| compound | symmetry | system | method | remark | result |
|---|---|---|---|---|---|
| MgO | Fm-3m | B on Mg's site next to B on Mg's site, charge -1, C2v symmetry, local vibrational mode: the 4th highest of 5, shared by the defect's B and B | r2SCAN meta-GGA | its lab check passed, but had no case like this | harmonic vibrational frequency 829 1/cm; harmonic frequency with both ¹¹B atoms of the defect replaced by ¹⁰B 855 1/cm |
| elementary step SiH$_{2}$I$_{2}$(ads) → SiHI$_{2}$(ads) + H(ads) on CH$_{2}$CHCH$_{2}$-precovered (2.9 nm⁻²) δ-Ni$_{2}$Si(100) with Ni termination, indexed in the b < a < c setting | - | 1.05 nm² cell | harmonic transition-state theory on RPBE//rev-vdW-DF2 | the layer rearranges into a higher form than its reference, and a lower one may exist; it may split as it lands | base-10 logarithm of the forward reaction rate constant in s⁻¹ at 200 °C 10.8; base-10 logarithm of the forward reaction rate constant in s⁻¹ at 300 °C 11.2; base-10 logarithm of the forward reaction rate constant in s⁻¹ at 400 °C 11.5 |
| gas-phase abstraction Sc(Me-amd)Cp2 + H → Sc(CH3NC(CH2)NCH3)Cp2 + H2 | - | Me-amd: N,N'-dimethylacetamidinate | PBE0-D3(BJ)//ωB97X-D3(BJ) | the same calculation in ωB97M-V missed its lab check on transition metals' reaction enthalpies | enthalpy of reaction at 298 K -27.3 kJ mol⁻¹ |
| bare In0.5Ga0.5As(110) | - | C atom (bonded to O and 2 C; one of 2 alike) of intact adsorbed acetylacetone (enol), coverage 0.69 per nm² | PBEsol ΔSCF on r2SCAN+rVV10 geometries | not checked against measurements; the alloy is an ordered stand-in; less sure, as electrons probably drifted into a level that the hole pulls down | core-electron binding-energy shift of C 1s relative to C bonded to O and 2 C in Hacac vapour, C–O 1.25 Å, C–C 1.43 to 1.50 Å -1.24 eV |
| bare Pt(111) surface | - | band of the symmetric Ru-O stretch of O bonded to Pt and Ru (one mode per cell) at the reacting site after the step RuO4 → RuO3* + O*, 1.1 nm² cell | r2SCAN+rVV10 | not checked against measurements; the product may have lower forms | IR intensity per cell with the field normal to the surface 3.7 km/mol |
| dissociation of adsorbed Si$_{3}$H$_{8}$ into SiH$_{3}$SiH$_{2}$SiH$_{2}$* and H* on Si-terminated Mo$_{3}$Si(110) bearing 3.7 N(CH$_{3}$)$_{2}$ per nm² | - | 1.35 nm² cell | r2SCAN+rVV10//rev-vdW-DF2 | the same calculation in rev-vdW-DF2 missed its lab check on clean surfaces' barriers; the layer rearranges into a higher form than its reference, and a lower one may exist; the search may have missed a lower arrangement of the layer | activation barrier for the back reaction starting from separately adsorbed products 0.60 eV; E$_{a}$,app (from the gas-phase reactant) -1.53 eV; ΔE$_{TS}$ relative to the clean surface (gas-phase reference for both) 0.53 eV |
| thermal-mode ALD of Ti$_{5}$Si$_{3}$, step 1 TiF$_{4}$, step 2 SiH$_{3}$N(CH$_{3}$)$_{2}$, on the Ti$_{5}$Si$_{3}$(0001) growth surface with both Si and Ti in the terminating layer | - | doses: 10 Pa for 2 s then 100 Pa for 10 s, with 5 s purges | a mean-field microkinetic model on r2SCAN+rVV10//rev-vdW-DF2 (worse than guessing on published processes) | this model missed its lab check; some by-products' volatility is assumed; no growth of Ti5Si3, with solid SiC favoured; that may be false, as this functional puts deposition too far uphill; the outcome rests on a by-product's vapour pressure, which is very unsure | net growth per cycle of silicon at a deposition temperature of 400 °C 0.00 atoms/nm²; net growth per cycle of titanium at a deposition temperature of 400 °C 0.00 atoms/nm² |
| polar dissociation of an isolated TiCl$_{4}$(NH$_{3}$) molecule to TiCl$_{4}$⁻ and NH$_{3}$⁺ by electron impact | - | - | CCSD(T)//ωB97X-D3(BJ) | not checked against measurements; some of this molecule's thresholds have a large triples correction | thermodynamic threshold (T = 0 K) 8.07 eV |
| C-type scandium oxide | - | Al-F pair (Al$_{Sc}$–F$_{O}$), in its lowest form at each charge | HSE06 hybrid DFT | not checked against measurements | (0/−1) charge transition level above the VBM 5.40 eV; linear pressure coefficient of ε(0/-1) − E$_{VBM}$ 18 meV/GPa; pressure coefficient of the (0/-1) transition level relative to the conduction band, as depth below the CBM -10 meV/GPa |
| rock-salt lead selenide | - | Sn dopant on a Se site (Sn$_{Se}$) | DD-RSH-CAM | a further charge may be stable; a charge may not be stable; a lower state may be missing; this method missed its lab check | lowest stable charge state -2 e |
| 4H-SiC | P63mc | Si on C's site next to vanadium (V, which isn't a vacancy) on Si's site, 4H polytype, charge +3, on the C site with 4 Si at 1.88 to 1.90 Å, atom: V with 5 C at 2.08 to 2.69 Å and 6 Si at 2.20 to 2.59 Å, part of the defect | r2SCAN meta-GGA | - | ground-state Bader charge of V 0.79 e |
| additional bismuth atom in the amorphous Ru$_{50}$Ti$_{50}$ matrix | - | relaxed from the largest voids, mean over sites | r2SCAN meta-GGA | not checked against measurements; a learned potential made the glass; other atoms move most in some hops | solution energy at the transition state of the lowest-barrier hop (bulk Bi reference) 2.20 eV |
| C-type yttrium oxide | - | Al-Al pair (Al$_{Y}$–Al$_{Y}$), charge 0, C1 symmetry, local vibrational mode: the highest of 3, mainly a stretch of O-Al | RPBE at r2SCAN's lattice | its lab check passed, but had no case like this; the structure may be metastable in r2SCAN | harmonic vibrational frequency 642 1/cm |
| SiO$_{2}$(101) (α-cristobalite) with 4.9 F nm⁻² | - | ligand transfer F* + HBr → Br* + HF, which hands Br to a top Si atom (originally bonded to 3 O and 1 F), 1.63 nm² cell | transition-state theory on ωB97M-V//r2SCAN+rVV10 with a CCSD(T) cluster correction | r2SCAN+rVV10 missed its lab check on barriers | log10 of the rate of passing over the activation barrier in s⁻¹ per available site, gas reactant at 1 Torr, 150 °C -20.2; log10 of the rate of passing over the activation barrier in s⁻¹ per available site, gas reactant at 1 Torr, 250 °C -15.9; log10 of the rate of passing over the activation barrier in s⁻¹ per available site, gas reactant at 1 Torr, 350 °C -12.9; log10 of the surface reaction rate constant in s⁻¹ at 150 °C, from the adsorbed state -13.5; log10 of the surface reaction rate constant in s⁻¹ at 250 °C, from the adsorbed state -8.8; log10 of the surface reaction rate constant in s⁻¹ at 350 °C, from the adsorbed state -5.6 |
| hydroxylated (0001) surface of hexagonal La$_{2}$O$_{3}$ with 10.0 OH groups per nm² | - | O atom (in C2H3O2; bonded to C, and to 2 La of the surface; accepting an H bond from O) of the adsorbed product of the step OH* + AcOH → OAc* + H2O, coverage 0.83 per nm² | PBEsol ΔSCF on r2SCAN+rVV10 geometries | its lab check passed, but had no case like this; one of several forms of this termination; the surface is metastable, as it has a lower form; the product may have lower forms; a little less sure, as it converged slowly | O 1s binding energy (referenced to the vacuum level of the adsorbate-free surface, calibrated to one measured line) 535.66 eV |
| CH$_{3}$OH on Si-terminated ZrSi$_{2}$(021) (cell axes c < a < b) | - | - | detailed balance with unit sticking on rev-vdW-DF2 | this method missed its lab check on binding energies | log10 of the thermal desorption rate constant k$_{des}$ in s⁻¹ at 200 °C 8.9; log10 of the thermal desorption rate constant k$_{des}$ in s⁻¹ at 300 °C 10.1; log10 of the thermal desorption rate constant k$_{des}$ in s⁻¹ at 400 °C 10.9 |
| wurtzite zinc oxide | P6$_{3}$mc, No. 186 | Cu dopant on a Zn site (Cu$_{Zn}$), net spin 2 μB at charge +1 and 1 μB at charge 0 | r2SCAN + one-dimensional multiphonon theory with HSE06 coupling | from an extrapolated curve; such values missed their lab check badly, and real capture can be far faster | direct MPE hole capture cross section at 300 K (initial charge 0) 8.4e-16 cm² |
| alpha-Al2O3 | R-3c | Ni on Al's site, net spin 1 μB at charge 0 and 2 μB at charge -1 | HSE06 hybrid DFT | the carrier changes its orbital on the way; from an extrapolated curve; such barriers missed their lab check, and real ones can be far lower | classical barrier to hole trapping by the defect in charge state -1, from configuration-coordinate curves 0.17 eV |
| pristine Ir(111) | - | ordered monolayer of the carboxylic acid C12H24O2 (R-COOH → RCOO* + ½ H2, R = undecyl), 4.49 molecules per nm², 2 per cell | r2SCAN+rVV10 on rev-vdW-DF2 geometries | not checked against measurements | work function of the bare surface 5.64 eV |
| rocksalt-structured AlN with 8.33% of its cation sites taken by Be and 8.33% by Ge | - | stress-free, one quasi-random Al40Be4Ge4N48 cell | r2SCAN+rVV10 | - | Bader charge of Al (average) 2.54 e; Bader charge of Ge (average) 2.21 e; Bader charge of Be (average) 1.75 e; Bader charge of N (average) -2.45 e |
| indium zinc oxide (amorphous, 5 In per 1 Zn) | - | In atom (with a share of the trapped electrons; neighbours O at 2.09, 2.11, 2.16 and 2.19 Å; nearest metal Zn at 2.98 Å; 2.12 Å from the defect) at an O vacancy (charge 0; the missing O was bonded to 3 In and 1 Zn; nearest metals In at 2.1 Å, Zn at 2.1 Å, In at 2.1 Å, In at 2.4 Å and In at 3.8 Å) | r2SCAN meta-GGA | not checked against measurements; a learned potential made the glass; it may ionize in a larger cell; with the core hole its sign may differ | initial-state In 1s core-level binding energy shift relative to the In average in the defect-free film 0.47 eV; In 1s BE shift (initial state only, same atom, defective minus pristine) 0.27 eV |
| hydroxylated m-HfO$_{2}$($\bar{1}$11) surface bearing 2.3 terminal and 2.3 bridging OH plus 2.3 H$_{2}$O per nm² | - | reaction O-H* + Ta(NMe2)5 → O-Ta(NMe2)4* + HNMe2 (first ligand exchange), 1.31 nm² cell | HSE06-D3(BJ)//r2SCAN+rVV10 | r2SCAN+rVV10 missed its lab check on barriers; the path ends above the lowest product, and the step's own rise may be far lower | energetic span of the reaction path, desorption included (largest rise from any state to a later one) 0.58 eV |
| short-circuited Pt(111)/wurtzite AlN(0001)/Pt(111) capacitor | - | 8 cation planes thick, fcc Pt strained to fit the film, abrupt single-domain model, with 1 N added for each outermost cation at its top interface | RPBE on r2SCAN+rVV10 geometries | not checked against measurements; an electrode reconstructed | ferroelectric modulation of the two-interface mean electron barrier (P↑ minus P↓) -0.88 eV; areal energy difference ΔE/A (polarised up minus polarised down) 0.45 J m⁻² |
| a-InGaZnO (In:Ga:Zn = 2:3:1) | - | Ga atom (bonded to 4 O; 2.27 Å from the defect) at an O vacancy (charge +2; the missing O was bonded to 2 Ga and 1 Zn; nearest metals Ga at 1.7 Å, Ga at 2.3 Å, Zn at 2.5 Å, Ga at 3.4 Å and Zn at 3.7 Å) | LAK on r2SCAN geometries | such values missed their lab check; a learned potential made the glass; includes a lasting rearrangement of the glass | gallium-71 quadrupolar coupling C_Q -22.0 MHz |
| the reaction AlH3(N(CH3)3)* → AlH2(N(CH3)3)* + H* on Al/Ru-terminated RuAl(110) | - | - | optB88-vdW//rev-vdW-DF2 | the same calculation in rev-vdW-DF2 missed its lab check; it probably has a faster way to split | activation energy (E$_{a}$) relative to the adsorbed reactant state 0.09 eV; E$_{a}$,app (from the gas-phase reactant) -3.49 eV |
| amorphous InGaZnO$_{4}$ quenched at 3 K/ps | - | O atom (neighbours Ga at 1.83 Å (which has 4 O), Zn at 2.01 Å (4 O), Zn at 2.05 Å (5 O), Zn at 2.30 Å (5 O)), defect-free, quenched sample 8, 1 eV broadening, energy scale calibrated to ZnO's measured peak | LAK with a full core hole on r2SCAN geometries | such values missed their lab check; a learned potential made the glass | leading-edge position of the O K-edge XAS at σ$_{abs}$ = 0.25 Mb 532.14 eV; absorption-weighted mean photon energy ⟨E⟩ at the O K edge from 528 to 548 eV 538.48 eV; O K-edge XAS peak position (1st of 4 peaks) 534.0 eV; energy position of oxygen K-edge XANES peak 2 of 4 536.3 eV; O K-edge XAS peak energy E$_{peak}$ (3rd of 4) 539.8 eV; location of the 4th of 4 maxima in the O K-edge absorption cross-section 542.1 eV |
| CdTe:Na (F-43m, N_Na = 4.5×10²⁰ cm⁻³, 3.12% of Cd sites) | - | periodic array of neutral dopants, at the undoped r2SCAN+rVV10 lattice, no spin-orbit coupling | TASK on r2SCAN geometries | the same calculation in HSE06 missed its lab check | Burstein–Moss shift of the undoped host at the same hole concentration in the rigid-band approximation 0.241 eV; optical effective mass of the undoped host at the same hole concentration in the rigid-band approximation 0.619 m0; ħω_p (unscreened, undoped host in the RBA, equal hole density) 1.00 eV |
| tantalum carbide | Fm$\bar{3}$m, No. 225 | - | RPBE on rescaled r2SCAN geometries | not checked against measurements | bulk ballistic G/A along [110] (T = 300 K) 1.06 ×10¹⁵ S/m² |
| polar Pca2₁ Hf$_{0.5}$Zr$_{0.5}$O$_{2}$ with cation-site fractions of 6.25% Ba and 12.5% Nb | - | stress-free, one quasi-random Hf13Zr13Nb4Ba2O64 cell, uniform polarization reversal with oxygen crossing the cation planes, through Pbcm | DFT-LDA | not checked against measurements | barrier height for polarization switching 82.0 meV per formula unit; energy of the polarization-reversed state with respect to the starting state, for a fixed dopant arrangement 2.2 meV per formula unit; c-axis spontaneous polarization, half the polarization change on switching 61.9 μC cm⁻² |
| zinc-blende gallium phosphide | F$\bar{4}$3m, No. 216 | As dopant on a Ga site (As$_{Ga}$), net spin 1 μB at charge +1 and 0 μB at charge 0 | HISS + one-dimensional multiphonon theory with HSE06 coupling | other routes probably dominate; such values missed their lab check badly, and real capture can be far faster | electron-capture cross section of the +1 charge state at 300 K, direct multiphonon process 1.2e-23 cm² |
| NiSi | Pnma | Pt-H pair (Pt on Ni's site and interstitial H), MnP type structure, 96-site supercell, 3.73 Å apart, sharing no host neighbours, H beside 3 Ni and 2 Si | RPBE on rescaled r2SCAN geometries | not checked against measurements | binding energy E$_{b}$ (positive values indicate an attractive interaction) 0.003 eV |
| gallium zinc oxide (amorphous, 1 Ga per 1 Zn) | - | O atom (bonded to 2 Ga and 2 Zn at 1.87 to 2.21 Å), defect-free, quenched sample 8 | r2SCAN with semicore states | such values missed their lab check; a learned potential made the glass; the sign means little, as η is near 1 | ¹⁷O C_Q -2.10 MHz |